{"formula": "D024 Ni3Ti", "case": "neutral missing nickel atom", "xc": "r2SCAN with the RPA's correction", "energy of a vacancy of Ni with the RPA's correction [eV]": 1.94}
{"formula": "Pt2Ni3Fe3", "sg": "Pmmm", "case": "neutral missing nickel atom", "xc": "r2SCAN with the RPA's correction", "energy of a vacancy of Ni with the RPA's correction [eV]": 1.95}